Crystal & Symmetry & Theory & Mass per unit volume [g/cm³] & Average nearest-neighbor distance ⟨d$_{NN}$⟩ [Å] & Unit-cell parameter a [Å] & Cell length b [Å] & Cell length c [Å] & Conventional unit cell angle β [deg] \\
\hline
monoclinic ordered Co$_3$Si$_{0.5}$Ge$_{1.5}$ & Cm & r2SCAN & 8.174 & 2.294 & 11.67 & 3.824 & 6.629 & 124.6 \\
monoclinic LiH$_3$SO & C2/m & HSE06+D3 & 1.405 & 1.334 & 7.750 & 9.352 & 4.055 & 111.0 \\